Calculations on the tin niobium sulfide SnNb3S6 (No. 193) (cell and coordinates from the r²SCAN meta-GGA) with DFT-r2SCAN yield an average Fermi velocity of 3.85 ×10⁵ m/s.
Calculations on the barium germanide Ba3Ge5 (No. 63) (r²SCAN geometry, b < a < c setting) with LAK yield an average Fermi velocity of 3.63 ×10⁵ m/s.
With DFT-PBEsol, we obtain for B20 rhodium silicide (No. 198) (cell and coordinates from the r²SCAN meta-GGA) an average Fermi velocity of 3.16 ×10⁵ m/s.
Calculations on PtCu3 intermetallic (No. 221) (cell and coordinates from the r²SCAN meta-GGA) with DFT-HSE06 yield an average Fermi velocity of 11.0 ×10⁵ m/s.
With r2SCAN with spin–orbit coupling, we obtain for Ta3Ge (I-4) (r2SCAN structure) an average Fermi velocity of 1.61 ×10⁵ m/s.
With r2SCAN with spin–orbit coupling, we obtain for the scandium rhodium silicide ScRh3Si7 (No. 167) (cell and coordinates from the r²SCAN meta-GGA) an average Fermi velocity of 3.94 ×10⁵ m/s.
Calculations on Hf3Ni4Ge4 (Immm) (r2SCAN structure, axes a < b < c) with DFT-PBEsol yield an average Fermi velocity of 3.57 ×10⁵ m/s.
Calculations on LuNiGa intermetallic (No. 62) (r²SCAN geometry, b < a < c setting) with LAK yield an average Fermi velocity of 4.48 ×10⁵ m/s.
Calculations on the platinum gallium phosphide Pt5GaP (No. 123) (cell and coordinates from the r²SCAN meta-GGA) with DFT-PBEsol (remark: the lattice has imaginary phonons at 295 K in one or more functionals) yield an average Fermi velocity of 6.33 ×10⁵ m/s.
With LAK, we obtain for the magnesium iridium aluminum boride Mg2Ir5AlB2 (No. 127) (cell and coordinates from the r²SCAN meta-GGA) an average Fermi velocity of 7.01 ×10⁵ m/s.
Calculations on Li3Ga2 (R-3m) (r2SCAN structure) with LAK yield an average Fermi velocity of 10.7 ×10⁵ m/s.
With DFT-r2SCAN, we obtain for SrCuP (P63/mmc) (r2SCAN structure) (remark: its Fermi surface is small, so slight doping could change this greatly; it has a gap, or nearly one, in some functional, so may be no metal) an average Fermi velocity of 2.96 ×10⁵ m/s.
Calculations on the lanthanum ruthenium iodide La3RuI3 (No. 11) (r²SCAN geometry, b < a < c setting) with DFT-r2SCAN (remark: without dispersion, so weakly bound layers or chains may lie too far apart; its Fermi surface is small, so slight doping could change this greatly; it has a gap, or nearly one, in some functional, so may be no metal) yield an average Fermi velocity of 2.89 ×10⁵ m/s.
With DFT-r2SCAN, we obtain for SrPb intermetallic (No. 63) (geometry optimized at the r²SCAN level, axis convention c < a < b) an average Fermi velocity of 6.27 ×10⁵ m/s.
Calculations on La4C5Cl2 (No. 12) (r2SCAN-optimized geometry with lattice parameters b < c < a) with r2SCAN with spin–orbit coupling yield an average Fermi velocity of 4.56 ×10⁵ m/s.
With LAK, we obtain for NiAs-type PbPt (cell and coordinates from the r²SCAN meta-GGA) an average Fermi velocity of 9.70 ×10⁵ m/s.